Simulation summary

Q: What does r2SCAN give for ordered Sr0.5Ca0.5Cu2 (space group Imm2)?
A: The density is 5.44 g/cc, the signed distance to the hull of all other phases (positive above) is 68 meV/atom, the crystal binding energy relative to isolated atoms is 3.28 eV/atom and the total DOS at the Fermi energy is 0.37 per eV per atom.

Q: What does r²SCAN+rVV10 give for Cs2AgNdCl6 (space group Fm-3m)?
A: The density is 3.85 g/cc and the signed distance to the hull of all other phases (positive above) is 14 meV/atom.

Q: What does r²SCAN+rVV10 give for PdTeS (space group P3m1)?
A: The density is 7.22 g/cc, the signed distance to the hull of all other phases (positive above) is 53 meV/atom, the crystal binding energy relative to isolated atoms is 3.61 eV/atom and the total DOS at the Fermi energy is 0.38 per eV per atom.

Task: estimate the r²SCAN+rVV10 result for indium(II) telluride (space group R3m).
Answer: density 5.63 g/cc, signed distance to the hull of all other phases (positive above) -41 meV/atom and crystal binding energy relative to isolated atoms 3.01 eV/atom
As measured, InTe (I4/mcm) has a density of 6.29 g/cm³ (298 K).

Q: What does PBEsol give for Mg2Ti2Pt3 (space group I4/mmm)?
A: The density is 10.75 g/cc, the signed distance to the hull of all other phases (positive above) is 87 meV/atom and the total DOS at the Fermi energy is 0.91 per eV per atom.

Q: What does r²SCAN+U give for AlIrV2O8 (space group C2/m)?
A: The density is 5.32 g/cc and the signed distance to the hull of all other phases (positive above) is 51 meV/atom.

Q: What does PBEsol give for NiAs-type PtSn?
A: The density is 13.01 g/cc and the total DOS at the Fermi energy is 0.36 per eV per atom.
When it is measured, the density is 13.18 g/cm³ (niggliite, nickeline group).

Task: estimate the r²SCAN+D4 result for Pt2Te (space group P-3m1).
Answer: density 13.69 g/cc, signed distance to the hull of all other phases (positive above) 149 meV/atom and total DOS at the Fermi energy 0.33 per eV per atom

Task: estimate the r²SCAN+rVV10 result for Cs2Co6Ni9In13Sb4 (space group R-3m).
Answer: density 7.78 g/cc, signed distance to the hull of all other phases (positive above) 101 meV/atom, crystal binding energy relative to isolated atoms 3.72 eV/atom and total DOS at the Fermi energy 0.39 per eV per atom

Task: estimate the r2SCAN result for GeSi2N4 (space group Pm).
Answer: density 3.98 g/cc and crystal binding energy relative to isolated atoms 5.50 eV/atom

Q: What does r2SCAN give for Nb11WB12 (space group Imm2)?
A: The density is 8.17 g/cc, the signed distance to the hull of all other phases (positive above) is 21 meV/atom, the crystal binding energy relative to isolated atoms is 7.15 eV/atom and the total DOS at the Fermi energy is 0.28 per eV per atom.

Q: What does r2SCAN give for Rb2CuI3 (space group Pnma)?
A: The density is 4.24 g/cc, the signed distance to the hull of all other phases (positive above) is 14 meV/atom and the crystal binding energy relative to isolated atoms is 2.74 eV/atom.

Task: estimate the r2SCAN result for T′-neodymium copper oxide.
Answer: density 7.22 g/cc and signed distance to the hull of all other phases (positive above) -17 meV/atom
Measurements on it find a density of 7.3 g/cm³ (tetragonal).

Q: What does r²SCAN+rVV10 give for CaTa2F12 (space group R-3)?
A: The density is 4.93 g/cc, the signed distance to the hull of all other phases (positive above) is 5 meV/atom and the crystal binding energy relative to isolated atoms is 5.65 eV/atom.

Q: What does r²SCAN+rVV10 give for BeGeSb2 (space group I-42d)?
A: The density is 5.37 g/cc, the signed distance to the hull of all other phases (positive above) is 16 meV/atom and the crystal binding energy relative to isolated atoms is 3.36 eV/atom.

Q: What does r²SCAN+U give for CaV7O8 (space group C2/m)?
A: The density is 5.19 g/cc and the signed distance to the hull of all other phases (positive above) is 35 meV/atom.